Simulation summary

compound	space group	theory	formation energy [eV per atom]
rhombohedral MgPtO<sub>3</sub>	#161	GGA-PBEsol	-1.46
hexagonal Mg<sub>3</sub>Y<sub>3</sub>CuSi<sub>2</sub>	#189	r²SCAN	-0.58